Computed values

Q: What does G0W0+BSE give for cubic Hf1 O6 Pb2 Zr1 (space group Fm-3m)?
A: The refractive index n at 589 nm with electron-hole interaction is 2.768.

Q: What does HSE06+BSE give for tetragonal Li1 Lu1 O2 (space group I4_1/amd)?
A: The refractive index n at 589 nm with electron-hole interaction is 1.984.